Q: What does harmonic transition-state theory on rev-vdW-DF2 give for the reaction H2* + Cl* → HCl* + H* on Ir(111) (remark: this method missed its lab check on barriers; only an estimate, as no saddle converged)?
A: The log10 k$_{fwd}$ (s⁻¹ per site, unit coverages) at 200 °C is 7.2, the log10 k$_{fwd}$ (s⁻¹ per site, unit coverages) at 300 °C is 7.6, the log10 k$_{fwd}$ (s⁻¹ per site, unit coverages) at 400 °C is 7.9 and the base-10 logarithm of the per-site reverse rate constant in s⁻¹ at 300 °C and unit coverages is 11.5.

Task: estimate the harmonic transition-state theory on rev-vdW-DF2 result for cyclo[CH(SiCl$_{2}$)CHCHCHCH]* ⟶ (Cp)* + SiCl$_{2}$* on CoSi$_{2}$(110) with mixed Co/Si termination (remark: this method missed its lab check on barriers; the saddle has no imaginary mode on a rigid slab).
Answer: log10 of the forward rate constant in s⁻¹ at 200 °C 3.8, log10 of the forward rate constant in s⁻¹ at 300 °C 5.3, log10 of the forward rate constant in s⁻¹ at 400 °C 6.3 and base-10 logarithm of the per-site reverse rate constant in s⁻¹ at 300 °C and unit coverages 7.7

Q: What does harmonic transition-state theory on r2SCAN+rVV10//rev-vdW-DF2 give for SiF$_{2}$I* → SiF$_{2}$* + I* on the Si-terminated tetragonal MoSi$_{2}$(112) surface (remark: the same calculation in rev-vdW-DF2 missed its lab check on barriers; further bonds break past the saddle)?
A: The log10 of the forward rate constant in s⁻¹ at 200 °C is 5.6, the log10 of the forward rate constant in s⁻¹ at 300 °C is 6.8, the log10 of the forward rate constant in s⁻¹ at 400 °C is 7.6 and the base-10 logarithm of the per-site reverse rate constant in s⁻¹ at 300 °C and unit coverages is 3.8.

Q: What does harmonic transition-state theory on optB88-vdW//rev-vdW-DF2 give for MoO$_{2}$I_ads → MoO$_{2}$_ads + I_ads on silicon-terminated Mo$_{3}$Si(110) (remark: the same calculation in rev-vdW-DF2 missed its lab check on barriers; the saddle is mainly another motion than the bond's breaking)?
A: The log10 of the forward rate constant in s⁻¹ at 200 °C is 8.4, the log10 of the forward rate constant in s⁻¹ at 300 °C is 9.2, the log10 of the forward rate constant in s⁻¹ at 400 °C is 9.8 and the base-10 logarithm of the per-site reverse rate constant in s⁻¹ at 300 °C and unit coverages is 8.7.

Task: estimate the harmonic transition-state theory on optB88-vdW//rev-vdW-DF2 result for SiH$_{2}$I(ads) → SiHI(ads) + H(ads) on C54-TiSi$_{2}$(131) (Si/Ti termination, a < b < c) (remark: the same calculation in rev-vdW-DF2 missed its lab check on barriers; the barrier may be too low, as DFT didn't follow the whole path).
Answer: log10 of the forward rate constant in s⁻¹ at 200 °C 7.1, log10 of the forward rate constant in s⁻¹ at 300 °C 8.1, log10 of the forward rate constant in s⁻¹ at 400 °C 8.8 and base-10 logarithm of the per-site reverse rate constant in s⁻¹ at 300 °C and unit coverages 7.0

Task: estimate the harmonic transition-state theory on r2SCAN+rVV10//rev-vdW-DF2 result for the reaction Ru(MeCp)2* → Ru(MeCp)* + (MeCp)* on Ru(0001) (remark: the same calculation in rev-vdW-DF2 missed its lab check on barriers; the saddle is mainly another motion than the bond's breaking).
Answer: log10 of the forward rate constant in s⁻¹ at 200 °C 0.3, log10 of the forward rate constant in s⁻¹ at 300 °C 2.6, log10 of the forward rate constant in s⁻¹ at 400 °C 4.1, base-10 logarithm of the per-site reverse rate constant in s⁻¹ at 300 °C and unit coverages -19.3 and log10 of the fraction of gas-phase collisions with the surface that lead to reaction at 300 °C -0.5

Task: estimate the harmonic transition-state theory on rev-vdW-DF2 result for the reaction Mo(NH)Br* + H* → Mo(NH)* + HBr* on Mo/N-terminated β-Mo2N(001) (remark: this method missed its lab check on barriers; probably too high; only an estimate, as no saddle converged).
Answer: log10 k$_{fwd}$ (s⁻¹ per site, unit coverages) at 200 °C -16.5, log10 k$_{fwd}$ (s⁻¹ per site, unit coverages) at 300 °C -11.0 and log10 k$_{fwd}$ (s⁻¹ per site, unit coverages) at 400 °C -7.2

Q: What does harmonic transition-state theory on r2SCAN+rVV10//rev-vdW-DF2 give for the bond-breaking step that turns adsorbed AlBr$_{3}$ into adsorbed AlBr$_{2}$ plus bromine adatom on Al/Sc-terminated Al$_{3}$Sc(111) (remark: the same calculation in rev-vdW-DF2 missed its lab check on barriers)?
A: The log10 of the forward rate constant in s⁻¹ at 200 °C is 11.3, the log10 of the forward rate constant in s⁻¹ at 300 °C is 11.6, the log10 of the forward rate constant in s⁻¹ at 400 °C is 11.7, the base-10 logarithm of the per-site reverse rate constant in s⁻¹ at 300 °C and unit coverages is 9.5 and the log10 of the fraction of gas-phase collisions with the surface that lead to reaction at 300 °C is 0.0.

Q: What does harmonic transition-state theory on r2SCAN+rVV10//rev-vdW-DF2 give for the reaction Ir(acac)(CO)2* → Ir(CO)2* + acac* on Al/Ir-terminated IrAl(110) (acac: acetylacetonate) (remark: the same calculation in rev-vdW-DF2 missed its lab check on barriers; DFT didn't follow the whole path)?
A: The log10 of the forward rate constant in s⁻¹ at 200 °C is 0.6, the log10 of the forward rate constant in s⁻¹ at 300 °C is 2.5, the log10 of the forward rate constant in s⁻¹ at 400 °C is 3.8, the base-10 logarithm of the per-site reverse rate constant in s⁻¹ at 300 °C and unit coverages is -2.1 and the log10 of the fraction of gas-phase collisions with the surface that lead to reaction at 300 °C is 0.0.

Task: estimate the harmonic transition-state theory on RPBE//rev-vdW-DF2 result for the bond-breaking step that turns adsorbed CHCHCHC into adsorbed CCHCHC plus hydrogen adatom on Al/Ni-terminated NiAl(110).
Answer: log10 of the forward rate constant in s⁻¹ at 200 °C 6.1, log10 of the forward rate constant in s⁻¹ at 300 °C 7.4, log10 of the forward rate constant in s⁻¹ at 400 °C 8.3 and base-10 logarithm of the per-site reverse rate constant in s⁻¹ at 300 °C and unit coverages 8.7

Task: estimate the harmonic transition-state theory on rev-vdW-DF2 result for the reaction WI* → W* + I* on Si-terminated tetragonal WSi2(112) (remark: this method missed its lab check on barriers).
Answer: log10 of the forward rate constant in s⁻¹ at 200 °C -4.0, log10 of the forward rate constant in s⁻¹ at 300 °C -1.1, log10 of the forward rate constant in s⁻¹ at 400 °C 0.9 and base-10 logarithm of the per-site reverse rate constant in s⁻¹ at 300 °C and unit coverages 7.6

Q: What does harmonic transition-state theory on r2SCAN+rVV10//rev-vdW-DF2 give for the elementary step SiCH₃* → CH₃* + Si* on the Ni-terminated (100) surface of δ-Ni₂Si (axes b < a < c) (remark: the same calculation in rev-vdW-DF2 missed its lab check on barriers; the surface itself rearranges)?
A: The log10 of the forward rate constant in s⁻¹ at 200 °C is 1.1, the log10 of the forward rate constant in s⁻¹ at 300 °C is 3.2, the log10 of the forward rate constant in s⁻¹ at 400 °C is 4.6 and the base-10 logarithm of the per-site reverse rate constant in s⁻¹ at 300 °C and unit coverages is 8.1.

Q: What does harmonic transition-state theory on r2SCAN+rVV10//rev-vdW-DF2 give for the CH$_{2}$CCHCH + O → CH$_{2}$CCHC + OH reaction with all species adsorbed on Rh(111) (remark: the same calculation in rev-vdW-DF2 missed its lab check on barriers; the slab's lower magnetic state isn't used)?
A: The log10 k$_{fwd}$ (s⁻¹ per site, unit coverages) at 200 °C is -0.6, the log10 k$_{fwd}$ (s⁻¹ per site, unit coverages) at 300 °C is 1.9, the log10 k$_{fwd}$ (s⁻¹ per site, unit coverages) at 400 °C is 3.6 and the base-10 logarithm of the per-site reverse rate constant in s⁻¹ at 300 °C and unit coverages is 3.4.

Q: What does harmonic transition-state theory on RPBE//rev-vdW-DF2 give for loss of the cyclo-CCHCHCHCH ligand from Mo(cyclo-CCHCHCHCH)(CO)₂(NO)* to the Mo(110) surface, leaving Mo(CO)₂(NO)* (remark: a ligand is bound by another atom than usual; the barrier may be far too high, as the path may not begin at the reactant's lowest pose; DFT didn't follow the whole path)?
A: The log10 of the forward rate constant in s⁻¹ at 200 °C is -8.9, the log10 of the forward rate constant in s⁻¹ at 300 °C is -4.7 and the log10 of the forward rate constant in s⁻¹ at 400 °C is -1.7.

Q: What does harmonic transition-state theory on r2SCAN+rVV10//rev-vdW-DF2 give for the bond-breaking step that turns adsorbed RhH(PF$_{3}$) into adsorbed Rh(PF$_{3}$) plus hydrogen adatom on Al/Rh-terminated RhAl(110) (remark: the same calculation in rev-vdW-DF2 missed its lab check on barriers)?
A: The log10 of the forward rate constant in s⁻¹ at 200 °C is 10.6, the log10 of the forward rate constant in s⁻¹ at 300 °C is 11.0, the log10 of the forward rate constant in s⁻¹ at 400 °C is 11.4 and the base-10 logarithm of the per-site reverse rate constant in s⁻¹ at 300 °C and unit coverages is 12.9.

Q: What does harmonic transition-state theory on rev-vdW-DF2 give for the dissociation of adsorbed CH$_{3}$CHCH$_{2}$ into adsorbed CH$_{3}$CHCH and H on Ni(111) (remark: this method missed its lab check on barriers)?
A: The log10 of the forward rate constant in s⁻¹ at 200 °C is 8.5, the log10 of the forward rate constant in s⁻¹ at 300 °C is 9.3, the log10 of the forward rate constant in s⁻¹ at 400 °C is 9.9, the base-10 logarithm of the per-site reverse rate constant in s⁻¹ at 300 °C and unit coverages is 8.1 and the log10 of the fraction of gas-phase collisions with the surface that lead to reaction at 300 °C is 0.0.

Q: What does harmonic transition-state theory on RPBE//rev-vdW-DF2 give for the dissociation of adsorbed NHN into adsorbed NH and N on Cu(111)?
A: The log10 of the forward rate constant in s⁻¹ at 200 °C is -4.1, the log10 of the forward rate constant in s⁻¹ at 300 °C is -1.3, the log10 of the forward rate constant in s⁻¹ at 400 °C is 0.7 and the base-10 logarithm of the per-site reverse rate constant in s⁻¹ at 300 °C and unit coverages is 2.4.

Task: estimate the harmonic transition-state theory on r2SCAN+rVV10//rev-vdW-DF2 result for the reaction Al(CH3CH(CH2)CH3)2* + TaF5* → Al(CH3CH(CH2)CH3)2F* + TaF4* on Al-terminated Al3Ta(110) (remark: the same calculation in rev-vdW-DF2 missed its lab check on barriers).
Answer: log10 k$_{fwd}$ (s⁻¹ per site, unit coverages) at 200 °C 12.9, log10 k$_{fwd}$ (s⁻¹ per site, unit coverages) at 300 °C 12.8, log10 k$_{fwd}$ (s⁻¹ per site, unit coverages) at 400 °C 12.8 and base-10 logarithm of the per-site reverse rate constant in s⁻¹ at 300 °C and unit coverages 5.6

Q: What does harmonic transition-state theory on RPBE//rev-vdW-DF2 give for SiCl$_{2}$F_ads → SiCl$_{2}$_ads + F_ads on silicon-terminated Mo$_{5}$Si$_{3}$(110)?
A: The log10 of the forward rate constant in s⁻¹ at 200 °C is 8.2, the log10 of the forward rate constant in s⁻¹ at 300 °C is 9.1, the log10 of the forward rate constant in s⁻¹ at 400 °C is 9.6 and the base-10 logarithm of the per-site reverse rate constant in s⁻¹ at 300 °C and unit coverages is 7.2.

Q: What does harmonic transition-state theory on rev-vdW-DF2 give for the transfer of the cyclic ligand from Ni(cyclo[CCHCHCHCH])* to the Si-terminated NiSi$_{2}$(111) surface, leaving a bare Ni adatom (remark: this method missed its lab check on barriers; no saddle was found on the path)?
A: The log10 of the forward rate constant in s⁻¹ at 200 °C is 6.8, the log10 of the forward rate constant in s⁻¹ at 300 °C is 8.0, the log10 of the forward rate constant in s⁻¹ at 400 °C is 8.9 and the base-10 logarithm of the per-site reverse rate constant in s⁻¹ at 300 °C and unit coverages is 10.2.

Q: What does harmonic transition-state theory on RPBE//rev-vdW-DF2 give for the reaction CH2NH* → CHNH* + H* on Si-terminated MnP-type RhSi(011) (axes b < a < c)?
A: The log10 of the forward rate constant in s⁻¹ at 200 °C is 6.3, the log10 of the forward rate constant in s⁻¹ at 300 °C is 7.5, the log10 of the forward rate constant in s⁻¹ at 400 °C is 8.4, the base-10 logarithm of the per-site reverse rate constant in s⁻¹ at 300 °C and unit coverages is 7.4 and the log10 of the fraction of gas-phase collisions with the surface that lead to reaction at 300 °C is -4.0.

Q: What does harmonic transition-state theory on RPBE//rev-vdW-DF2 give for the reaction Hacac* → acac* + H* on Ni/Si-terminated NiSi(111) (Hacac: acetylacetone (enol), acac: acetylacetonate)?
A: The log10 of the forward rate constant in s⁻¹ at 200 °C is 13.0, the log10 of the forward rate constant in s⁻¹ at 300 °C is 13.1, the log10 of the forward rate constant in s⁻¹ at 400 °C is 13.1, the base-10 logarithm of the per-site reverse rate constant in s⁻¹ at 300 °C and unit coverages is 1.1 and the log10 of the fraction of gas-phase collisions with the surface that lead to reaction at 300 °C is -7.1.

Task: estimate the harmonic transition-state theory on rev-vdW-DF2 result for the dissociation of adsorbed AlH$_{2}$Cl into adsorbed AlHCl and H on W(110) (remark: this method missed its lab check on barriers).
Answer: log10 of the forward rate constant in s⁻¹ at 200 °C 12.9, log10 of the forward rate constant in s⁻¹ at 300 °C 12.9, log10 of the forward rate constant in s⁻¹ at 400 °C 12.9, base-10 logarithm of the per-site reverse rate constant in s⁻¹ at 300 °C and unit coverages 11.3 and log10 of the fraction of gas-phase collisions with the surface that lead to reaction at 300 °C 0.0

Q: What does harmonic transition-state theory on optB88-vdW//rev-vdW-DF2 give for the reaction CH$_{2}$NH* → CH$_{2}$* + NH* on Ru/Si-terminated CsCl-type RuSi(110) (remark: the same calculation in rev-vdW-DF2 missed its lab check on barriers)?
A: The log10 of the forward rate constant in s⁻¹ at 200 °C is -0.9, the log10 of the forward rate constant in s⁻¹ at 300 °C is 1.7, the log10 of the forward rate constant in s⁻¹ at 400 °C is 3.5, the base-10 logarithm of the per-site reverse rate constant in s⁻¹ at 300 °C and unit coverages is 0.9 and the log10 of the fraction of gas-phase collisions with the surface that lead to reaction at 300 °C is -6.5.

Q: What does harmonic transition-state theory on RPBE//rev-vdW-DF2 give for the reaction Al(CH3CH(CH2)CH3)3Cl* → Al(CH3CH(CH2)CH3)3* + Cl* on Al/Co-terminated CoAl(110) (remark: the program warned about an electronic state; the barrier may be too low, as DFT didn't follow the whole path)?
A: The log10 of the forward rate constant in s⁻¹ at 200 °C is 12.5, the log10 of the forward rate constant in s⁻¹ at 300 °C is 12.5, the log10 of the forward rate constant in s⁻¹ at 400 °C is 12.6 and the base-10 logarithm of the per-site reverse rate constant in s⁻¹ at 300 °C and unit coverages is 10.0.

Task: estimate the harmonic transition-state theory on optB88-vdW//rev-vdW-DF2 result for the reaction RuO4* → RuO3* + O* on Al-terminated RuAl(100) precovered with 6.5 CH3 per nm² (slab cell with a surface area of 1.07 nm²) (remark: the same calculation in rev-vdW-DF2 missed its lab check on clean surfaces' barriers; the surface itself rearranges; the layer rearranges into a higher form than its reference, and a lower one may exist; the barrier may be too high, as the path starts above the reactants' lowest state; the saddle has no imaginary mode on a rigid slab; may be too fast, as any rise to the separated fragments isn't counted).
Answer: log10 of the forward rate constant in s⁻¹ at 200 °C 1.6, log10 of the forward rate constant in s⁻¹ at 300 °C 3.7 and log10 of the forward rate constant in s⁻¹ at 400 °C 5.1

Task: estimate the harmonic transition-state theory on r2SCAN+rVV10//rev-vdW-DF2 result for the reaction TaNCl2* → TaCl2* + N* on N-terminated ε-TaN(10-11) (remark: the same calculation in rev-vdW-DF2 missed its lab check on barriers; the saddle has no imaginary mode on a rigid slab).
Answer: log10 of the forward rate constant in s⁻¹ at 200 °C -5.9, log10 of the forward rate constant in s⁻¹ at 300 °C -2.6, log10 of the forward rate constant in s⁻¹ at 400 °C -0.3 and base-10 logarithm of the per-site reverse rate constant in s⁻¹ at 300 °C and unit coverages 7.7

Q: What does harmonic transition-state theory on RPBE//rev-vdW-DF2 give for the reaction Ti(NH2)(Cp)* → Ti(NH2)* + (Cp)* on N/Ti-terminated TiN(100)?
A: The log10 of the forward rate constant in s⁻¹ at 200 °C is -11.5, the log10 of the forward rate constant in s⁻¹ at 300 °C is -7.1, the log10 of the forward rate constant in s⁻¹ at 400 °C is -4.0 and the base-10 logarithm of the per-site reverse rate constant in s⁻¹ at 300 °C and unit coverages is 11.1.